Calculated properties

Compound & Symmetry & System & Method & Result \\
\hline
rhombohedral Y2Co3Ga & R-3m, No. 166 & nonmagnetic calculation & DFT-r2SCAN & crystallographic density Dx 7.54 g/cm³; cohesive energy 4.34 eV per atom; density of states at the Fermi energy 0.826 per eV per atom \\
cubic LaAc3Fe4O12 & Im-3m, No. 229 & - & r2SCAN+U & ΔHf -2.82 eV per atom \\